First-principles data

Q: What does r2SCAN give for Ag2HgSiS4 (Pmn21) (remark: signs depend on the cell's orientation)?
A: The piezoelectric matrix element e15 (stress-charge form) is -0.35 C/m2, the piezoelectric matrix element e24 (stress-charge form) is -0.25 C/m2, the piezoelectric matrix element e31 (stress-charge form) is -0.14 C/m2, the piezoelectric matrix element e32 (stress-charge form) is -0.35 C/m2 and the piezoelectric matrix element e33 (stress-charge form) is 0.61 C/m2.

Q: What does r2SCAN+U give for La5V2O12 (C2) (at 300 K)?
A: The lattice thermal conductivity along the a axis within a single 100 nm grain is 2.1 W/m-K, the b-axis lattice thermal conductivity of a single 100 nm grain is 1.9 W/m-K and the lattice thermal conductivity κL of an individual 100 nm crystallite along the c axis is 1.6 W/m-K.

Task: estimate the r2SCAN+U result for Li3Fe2(PO4)3 (R-3).
Answer: mass-specific isochoric heat capacity at 298 K 0.787 J/g·K

Task: estimate the r2SCAN result for CrVO4-type TlPO4.
Answer: Fröhlich coupling constant α for electrons 2.52, electron polaron binding energy 98 meV, electron-polaron mass m_pol 0.55 m0, hole–LO-phonon Fröhlich coupling αh 5.35, polaron binding energy Ep (holes) 220 meV and average longitudinal optical (LO) phonon energy 38 meV